Crystal  Symmetry  Theory  Remark  Formation energy referenced to the R3m phases of BaSrIrGa and BaSrIrAl [meV atom⁻¹]
GaAl2Ir3Sr3Ba3  No. 8  optB86b-vdW  doubtful: it includes the strain energy of another functional's geometry  -1.526